Simulation summary

Crystal & Case & Method & Remark & Result \\
\hline
isolated slab with 8 metal-atom layers built from bulk P21/c Hf$_{0.5}$Zr$_{0.5}$O$_2$ in the (011) orientation & strained -3% along both in-plane axes, Hf and Zr on alternating atomic planes, nothing adsorbed & HSE06 on r2SCAN+rVV10 geometries & not checked against measurements; the k-mesh can miss a band edge & electron affinity χ referenced to the bulk CBM on the side with the higher vacuum level 2.71 eV; electron affinity E$_{vac}$ − E$_C$ (bulk E$_C$, lower of the two faces' vacuum levels) 2.61 eV \\
isolated slab with 8 metal-atom layers built from bulk P21/c ZrO$_2$ in the (011) orientation & 2 O removed per 38 Å² of each surface, with 2 F added in place of each & r2SCAN+rVV10 & not checked against measurements; the k-mesh can miss a band edge & E$_{vac}$ − E$_{CBM}$(bulk) averaged over both faces 5.42 eV \\
a free-standing (010) film of 6 cation layers cut from polar orthorhombic (Pca21) HfO2 & polar axis c, with 2 × (O replaced by 2 F) on each face per 26 Å² cell & HSE06 on r2SCAN+rVV10 geometries & not checked against measurements; the k-mesh can miss a band edge & E$_{vac}$ − E$_{CBM}$(bulk) averaged over both faces 2.28 eV \\
free-standing TiO$_2$ in the rutile structure (P42/mnm, (110) slab, thickness = 4 cation layers) & pristine surface & one-shot HSE06 on r2SCAN+rVV10 orbitals and geometries & not checked against measurements; one-shot gaps come out too wide in this compound; the k-mesh can miss a band edge & E$_{vac}$ − E$_{CBM}$(bulk) averaged over both faces 4.34 eV \\
free-standing fluorite (Fm-3m) CeO$_2$(111) slab with 2 cation layers & pristine surface & one-shot HSE06 on r2SCAN+rVV10 orbitals and geometries & not checked against measurements; one-shot gaps come out too wide in this compound; the k-mesh can miss a band edge & electron affinity χ (two-surface average) 2.66 eV; calculated energy gap (counting any surface states) 4.42 eV \\